According to r2SCAN, Pd₂RhCa₈ (Cm, No. 8) has an atomic volume of 31 Å3/atom. According to r2SCAN, GaBaON (Pca2₁, No. 29) has an atomic volume of 16 Å3/atom. According to r2SCAN, Mg2VNi3Sb3 (Cc) has an atomic volume of 17 Å3/atom. At the r2SCAN level, Ca2Pd12Si7 (P-3) shows an atomic volume of 16 Å3/atom. At the r²SCAN+U level, MgMn₂P₂O₈F₂ (P1, No. 1) shows an atomic volume of 12 Å3/atom. At the r²SCAN+rVV10 level, ZnAgBaSb₂ (I4̄m2, No. 119) shows an atomic volume of 27 Å3/atom. According to r2SCAN, CaMgPtSn (Cmc21) has an atomic volume of 22 Å3/atom. At the r2SCAN level, Ag5Au4Sb (P-1) shows an atomic volume of 18 Å3/atom. According to r²SCAN+rVV10, dipotassium hexachlororuthenate (C2/m, No. 12) has an atomic volume of 25 Å3/atom. According to r2SCAN, MgHf3Fe8 (R3m) has an atomic volume of 14 Å3/atom. At the r2SCAN level, TlV2S4 (Imm2) shows an atomic volume of 21 Å3/atom. At the r2SCAN level, In₄ZnPd₂ (R3̄m, No. 166) shows an atomic volume of 21 Å3/atom.